Simulation summary

[HSE06] AgCuCd2F8 (P-1, #2): calculated VBM–CBM gap = 3.0 eV
[r²SCAN] T′-phase Nd2CuO4: bulk modulus K = 150 GPa